Calculated properties

Q: What does r2SCAN+rVV10 give for Im-3m Mo(100) on Immm LiC(101) (remark: this method failed a lab check: work of separation)?
A: The interfacial work of separation is 2.30 J m⁻².

Q: What does r2SCAN+rVV10 give for Pm-3m LaB6(111) on P-3m1 SnS2(0001) (remark: this method failed a lab check: work of separation)?
A: The interfacial work of separation is 0.55 J m⁻².

Task: estimate the r²SCAN result for Cu as an interstitial at the interface of C49-TiSi2(021) on Si(110) (1.19×10¹⁴ per cm²) (remark: another sort of site lies lower; the contact is strongly strained; an idealized interface; this method failed its lab check).
Answer: energy difference, interstitial in the Si interior minus principal interface site 1.94 eV, E(interstitial at interface) − E(main interface site) 0.00 eV, −E_seg for a dopant on the Si site in bulk C49-TiSi2, with E_seg = E(main interface site) − E(bulk) 0.40 eV and interstitial impurity energy in bulk C49-TiSi2 relative to the main interface site 1.46 eV

Task: estimate the r2SCAN+rVV10 result for NbPd3(112) [I4/mmm] on top of Sb2Te3(0001) [R-3m].
Answer: shortest interatomic distance across the interface 2.58 Å and interface dipole Δ 0.54 eV

Q: What does r2SCAN+rVV10 with HSE06 band edges give for Pnnm Pd2B(110) on P-4m2 AlGaAs2(100) [zincblende (110)] (remark: this method failed a lab check: a barrier's change between two metals on one substrate)?
A: The Φ_Bn is 0.97 eV and the Φ_Bp is 0.78 eV.

Q: What does r2SCAN+rVV10 with HSE06 band edges give for 1L WS2 supported on Pb(110) (remark: this method failed a lab check: a barrier's change between two contacts, against spectra)?
A: The Φ_Bn is 0.387 eV and the Φ_Bp is 1.679 eV.

Task: estimate the r2SCAN+rVV10 result for CuPd(110) on ZrSiO4(100) (zircon structure) (remark: this method failed a lab check: a work of adhesion's change between two substrates).
Answer: interfacial work of separation 1.01 J m⁻², work of adhesion (limited to the metal's work of cohesion) 1.01 J m⁻² and wetting angle 119 °

Task: estimate the r2SCAN+rVV10 with HSE06 band edges result for the AlAs(100) [F-43m]/Cu2CdSnTe4(001) [I-42m] heterojunction.
Answer: valence band offset of the film with respect to the substrate -0.10 eV and conduction band offset of the film with respect to the substrate 1.37 eV